First-principles data

compound, system, method, result
clean α-Al₂O₃(0001) surface, "C atom (bonded to 3 H and Si; one of 3 alike) of intact adsorbed SiMe3(NMe2), coverage 0.73 per nm²", r²SCAN+rVV10, C–H bond length 1.09 Å; C–Si bond length 1.86 Å; height above the topmost non-hydrogen atom of the adsorbate-free surface 3.0 Å
"Ru(0001), with a quarter layer of O in hcp hollows (2×2)", "C atom (bonded to 3 H and C) of intact adsorbed acetic acid, coverage 0.99 per nm²", r²SCAN+rVV10, C–H bond length 1.09 Å; C-C bond distance 1.49 Å; height above the topmost non-hydrogen atom of the adsorbate-free surface 3.3 Å